Simulation summary

formula & symmetry & system & functional & result \\
\hline
Cd2NiGaO5 & Ima2 & - & DFT (r2SCAN) & net magnetic moment μ 0.11 μB per atom \\
CaMn3V4O12 & Cm & - & DFT (r2SCAN) & theoretical gap between occupied and unoccupied bands at the sampled k-points (may overestimate the band gap, reported as 0 below 0.1 eV) 0.00 eV \\
Al5GaP6 & P31m & under biaxial strain of -0.8% in the (0001) plane & r²SCAN+D3(BJ)-ATM & strain energy per atom 1.709 meV atom⁻¹; average in-plane normal stress (+ tensile, − compressive) -1.708 GPa \\
NaSbS3 & R3c & - & PET-OMAD-S (machine-learned potential) & volume per atom 22.5 Å³ per atom \\